Computed values

Within r2SCAN, tetragonal Sr4Ni3O10 (I4/mmm, No. 139) is found to have a crystallographic density D_x of 5.74 g/cm3, a decomposition energy ΔE_d (compound minus competing phases) of 132 meV atom⁻¹, a cohesive energy (E_coh) of 4.85 eV per atom and a DOS at the Fermi level of 0.33 per eV per atom.
Within r2SCAN, tetragonal SrPt5Si (P4/mmm, No. 123) is found to have a crystallographic density D_x of 15.14 g/cm3, a cohesive energy (E_coh) of 5.55 eV per atom and a DOS at the Fermi level of 0.487 per eV per atom.
rhombohedral Ba7PoS6 (R-3, No. 148) was studied in r2SCAN+rVV10, where its crystallographic density D_x equals 4.69 g/cm3, its decomposition energy ΔE_d (compound minus competing phases) equals 34 meV atom⁻¹ and its cohesive energy (E_coh) equals 4.92 eV per atom.
Within r2SCAN+rVV10, rhombohedral BiInSe3 (R3m, No. 160) is found to have a crystallographic density D_x of 6.85 g/cm3 and a cohesive energy (E_coh) of 3.21 eV per atom.
Within HSE06, triclinic ordered Hg17.5Cd0.5O19 (P1, No. 1) is found to have a crystallographic density D_x of 9.47 g/cm3.
orthorhombic KLiBa2B12Se2 (Imm2, No. 44) was studied in r2SCAN, where its crystallographic density D_x equals 3.99 g/cm3, its decomposition energy ΔE_d (compound minus competing phases) equals 47 meV atom⁻¹, its cohesive energy (E_coh) equals 5.42 eV per atom and its DOS at the Fermi level equals 0.03 per eV per atom.
monoclinic CsSc10Hf4S24 (P2/m, No. 10) was studied in r2SCAN+rVV10, where its crystallographic density D_x equals 3.42 g/cm3, its decomposition energy ΔE_d (compound minus competing phases) equals 48 meV atom⁻¹, its cohesive energy (E_coh) equals 5.69 eV per atom and its DOS at the Fermi level equals 0.26 per eV per atom.
rutile niobium(IV) oxide (P42/mnm, No. 136) was studied in r2SCAN, where its crystallographic density D_x equals 5.87 g/cm3, its decomposition energy ΔE_d (compound minus competing phases) equals 51 meV atom⁻¹, its cohesive energy (E_coh) equals 6.78 eV per atom and its DOS at the Fermi level equals 0.48 per eV per atom. Measurements on it find a density of 5.9 g/cm³ (rutile type). Measurements on NbO2 (tetragonal, I41/a) find a cohesive energy of 6.9272 eV per atom (0 K).
monoclinic CaY2HfSe6 (C2/m, No. 12) was studied in r2SCAN+rVV10, where its crystallographic density D_x equals 5.16 g/cm3, its decomposition energy ΔE_d (compound minus competing phases) equals 21 meV atom⁻¹ and its cohesive energy (E_coh) equals 5.39 eV per atom.
Within PBEsol, monoclinic KBaPt3AuTl2In2 (Pm, No. 6) is found to have a crystallographic density D_x of 10.79 g/cm3, a decomposition energy ΔE_d (compound minus competing phases) of 78 meV atom⁻¹ and a DOS at the Fermi level of 0.47 per eV per atom.
triclinic Ti15Sn4MoO40 (P1, No. 1) was studied in r2SCANh, where its crystallographic density D_x equals 4.97 g/cm3.
Within r2SCAN+rVV10, rhombohedral CaY7Si8Te24 (R3, No. 146) is found to have a crystallographic density D_x of 4.87 g/cm3, a decomposition energy ΔE_d (compound minus competing phases) of 50 meV atom⁻¹, a cohesive energy (E_coh) of 4.13 eV per atom and a DOS at the Fermi level of 0.27 per eV per atom.
rhombohedral Sr3Bi2Al2O3 (R32, No. 155) was studied in r2SCAN, where its crystallographic density D_x equals 5.29 g/cm3, its decomposition energy ΔE_d (compound minus competing phases) equals 23 meV atom⁻¹ and its cohesive energy (E_coh) equals 4.76 eV per atom.
monoclinic HgCdIn6Ge6Sb2O28 (C2/m, No. 12) was studied in r2SCAN, where its crystallographic density D_x equals 7.30 g/cm3, its decomposition energy ΔE_d (compound minus competing phases) equals 9 meV atom⁻¹ and its cohesive energy (E_coh) equals 4.53 eV per atom.
Within r2SCAN, In2AlI5 (C2/m) is found to have a crystallographic density D_x of 4.12 g/cm3, a decomposition energy ΔE_d (compound minus competing phases) of 32 meV atom⁻¹ and a cohesive energy (E_coh) of 2.49 eV per atom.
Within r2SCAN, PdAuRe2N4 (Pmm2) is found to have a crystallographic density D_x of 13.32 g/cm3, a decomposition energy ΔE_d (compound minus competing phases) of -4 meV atom⁻¹, a cohesive energy (E_coh) of 5.33 eV per atom and a DOS at the Fermi level of 0.18 per eV per atom.